Computed values

* TaRuCoGa (F-43m), (110) surface plane, slab thickness = 4.3 Å: HSE06 (remark: doubtful: it includes the strain energy of another functional's geometry) surface formation energy 2.4 J/m2
* NbCuSn (Pnma), (010) surface, 5.8 Å film: r2SCAN surface formation energy 1.6 J/m2
* Mg2Cd3S4Se (R3m), (11-20) surface plane, slab thickness = 4.1 Å: MS-PBEl (remark: doubtful: it includes the strain energy of another functional's geometry) surface formation energy 0.3 J/m2
* TiV5 (Cmmm), (100) surface plane, slab thickness = 8.6 Å: r2SCAN surface formation energy 2.4 J/m2
* Mg2Y3In (P-3m1), (10-10) surface plane, slab thickness = 9.1 Å: r2SCAN+SOC surface formation energy 1.2 J/m2
* Mg6S5Se (C2/m), (010) surface, 5.5 Å film: SCAN+rVV10 surface formation energy 1.3 J/m2
* BaRh2Sb (R-3m), (10-10) surface plane, slab thickness = 3.9 Å: HSE06 (remark: doubtful: it includes the strain energy of another functional's geometry) surface formation energy 1.1 J/m2
* Fe2Rh3Cu (P-3m1), (10-10) surface plane, slab thickness = 7.2 Å: HSE06 (remark: doubtful: it includes the strain energy of another functional's geometry) surface formation energy 2.8 J/m2